Calculated properties

The (10-1) surface of MnVTe3 (P21/m) was studied in DFT (r2SCAN), where its vacuum work function equals 5.04 eV.